Simulation summary

rev-vdW-DF2 predicts that CH2CH2OH adsorbed on Mo(110) already carrying 2.9 (CH3)3CN adsorbates per square nanometre (surface cell area 1.75 nm²) has an adsorbate O–H bond length of 0.98 Å.